Computed values

When orthorhombic Sr2As2O3Se2 (space group Fdd2, No. 43) is calculated with r2SCAN, the formation energy per atom is -1.81 eV/atom.